{"formula": "CoGa₂S₄", "sg": "P3̄m1", "xc": "rVV10+SOC", "magnetic moment per atom [Bohr magnetons per atom]": 0.14}
{"formula": "LaCmBr₃Cl₃", "sg": "P6̄", "case": "+3% uniaxial strain along [11-20]", "xc": "MVS", "magnetic moment per atom [Bohr magnetons per atom]": 0.88}
{"formula": "MnGaAl₃", "sg": "Imma", "case": "+1.5% biaxial strain in the (001) plane", "xc": "r2SCAN", "magnetic moment per atom [Bohr magnetons per atom]": 0.31}
{"formula": "RbNaMnH₆", "sg": "F4̄3m", "case": "on the lattice of KNaMnH6", "xc": "HSE06", "magnetic moment per atom [Bohr magnetons per atom]": 0.33}
{"formula": "Ru₂Pt", "sg": "P3̄m1", "case": "at 20 GPa", "xc": "vdW-DF-C09", "magnetic moment per atom [Bohr magnetons per atom]": 0.34}
{"formula": "MnCu₃Al₂", "sg": "Cmmm", "case": "at 8 GPa", "xc": "PBEsol", "magnetic moment per atom [Bohr magnetons per atom]": 0.45}
{"formula": "CrCo₃", "sg": "I4/mmm", "case": "+1% biaxial strain in the (001) plane", "xc": "MVS", "remark": "doubtful", "magnetic moment per atom [Bohr magnetons per atom]": 0.40}
{"formula": "Pt₄Ni₃Ga", "sg": "I4/mmm", "xc": "PBEsol", "magnetic moment per atom [Bohr magnetons per atom]": 0.31}
{"formula": "Ni₂ZrSnO₆", "sg": "R3", "case": "spins alternating (0001) planes", "xc": "HSE06", "magnetic moment per atom [Bohr magnetons per atom]": 0.00}
{"formula": "Mo₂VSe₂Te₄", "sg": "P3m1", "xc": "revTPSS", "magnetic moment per atom [Bohr magnetons per atom]": 0.11}
{"formula": "Mg4MnCd3S4Te4", "sg": "Cm", "case": "+3% uniaxial strain along [010]", "xc": "AM05", "magnetic moment per atom [Bohr magnetons per atom]": 0.31}
{"formula": "Fe2Mn", "sg": "P-3m1", "xc": "PBEsol", "magnetic moment per atom [Bohr magnetons per atom]": 1.60}